DFT results

Q: What does PW91 give for ordered Si0.5Ge0.5 in Pm?
A: The harmonic mean of the directional hole effective masses is 0.139 m0.

Task: estimate the PBE+D3(BJ) result for ordered NbW0.5Mo0.5S4 in Pmm2.
Answer: V/N 18.0 Å³ per atom